DFT results

crystal, theory, remark, d-band centre of top-layer Ru relative to the Fermi level [eV]
Ru(0001) with 1/4 ML of substitutional Al in the topmost layer, DFT-PBEsol, the added element's arrangement is assumed, -1.40